DFT results

Zn2SnO4 (P4122) with Mo at 1.5×10²¹ cm⁻³ on 6.25% of Zn sites, ordered neutral dopants, site CN = 6 (O neighbors), undoped-host lattice (r2SCAN), w/o SOC
functional: HSE06 on r2SCAN geometries
remark: not checked against measurements
electron–dopant scattering potential (rms matrix element × cell volume) for states 0.81 Å⁻¹ apart and 1.69 eV from the band edge: 12 eV Å³

dititanium nitride (P42/mnm, tetragonal), Cl interstitial, additional low-energy Cl_i geometry, neighbours Ti ×6 and N ×2, nearest pristine-lattice Ti site at 1.77 Å
functional: DFT-r2SCAN
Cl Bader charge: -1.04 e
QTAIM atomic basin volume of Cl: 15.2 Å³

clean Ta(110), surface Ta atom (bonded to H and 10 Ta, and to C of the adsorbate; level with the adsorbate-free surface's top heavy atom; one of 3 alike) beside reacted GaMe3 (split into CH3Ga (on Ta) and 2 × CH3 (on Ta)), adsorbed at a surface density of 0.81 × 10¹⁴ per cm²
functional: r2SCAN ΔSCF on r2SCAN+rVV10 geometries
remark: its lab check passed, but had no case like this; other products may be lower
Ta 4f7/2 BE (vs. EF, one-point calibration to experiment): 22.06 eV
Ta 4f7/2 relative binding energy (substrate line set to zero): 0.50 eV
initial-state Ta 4f7/2 chemical shift referenced to the substrate signal: 0.59 eV
final-state contribution to the Ta 4f7/2 core-level shift relative to the substrate peak: -0.09 eV

Mn on the Si site at the coincidence interface between B20 CoSi(001) and Ti-terminated TiN(111), solute coverage 1 atom per 1.15 nm², 6:15 coincidence cell, 0° rotation, TiN strained 1.5% and -2.4%
functional: DFT-r2SCAN
remark: this method missed its lab check; an idealized interface, with no sites tried inside the TiN; r2SCAN probably overstates its magnetism; the host has moments that may be an artifact; the interface was relaxed in a higher electronic state; the conductor would break within itself first
Rice-Wang embrittlement energy per solute atom, signed negative for embrittlers and positive for cohesion enhancers, solute ending up on the TiN fracture surface: 2.39 eV
change in interfacial work of separation ΔW_sep per area, solute on the TiN side after fracture: 0.33 J/m2

reaction Ta(N(CH3)2)5(NH2)* → Ta(HN(CH3)2)(N(CH3)2)4(NH)* on N-terminated ε-TaN(10-11)
functional: RPBE//rev-vdW-DF2
remark: only an estimate, as no saddle converged; further bonds break past the saddle
energy barrier for the surface reaction from the adsorbed initial state: 1.30 eV

amorphous In-Ga mixed oxide with a molar In-to-Ga ratio of 1:2, O atom (bonded to 3 In and 1 Ga; 3.11 Å from the defect) at interstitial H (charge +1; as a hydroxyl; nearest metals Ga at 2.5 Å, In at 2.6 Å, Ga at 2.6 Å, In at 2.7 Å and In at 2.9 Å)
functional: LAK on r2SCAN geometries
remark: such values missed their lab check; a learned potential made the glass
oxygen-17 quadrupolar coupling C_Q: 1.34 MHz

the reaction SiCl4* → SiCl3* + Cl* on Ni/Si-terminated NiSi(111) precovered with 1.7 CH2CHCH2 per nm², 1.16 nm² cell
functional: rev-vdW-DF2
remark: DFT didn't follow the whole path
length of the breaking Si-Cl bond in the transition state: 2.10 Å
rigid-slab imaginary frequency at the first-order saddle point, given as a positive number: 106 cm^-1
Bader charge on the adsorbate in the transition state (net): -0.29 e
change in forward activation energy on including zero-point energy: -0.02 eV

rutile germanium dioxide, Ru substitutional on Ge, charge +1, spin 3/2, about D2h symmetry, nucleus: Ge with 6 O at 1.87 to 1.95 Å, 3.48 Å from the atom with the most spin, mean of 4 alike
functional: r2SCAN on HSE06 geometries
remark: the isotropic part lacks core polarization
isotropic ⁷³Ge hyperfine constant: -0.60 MHz
anisotropic ⁷³Ge hyperfine coupling constant b (A∥ = a + 2b): -0.12 MHz